Calculated properties

formula & symmetry & method & remark & energy relative to the P21/m structure [meV/atom] \\
\hline
AuKRbAs & #38 & WC & doubtful: it includes the strain energy of another functional's geometry & 3.32 \\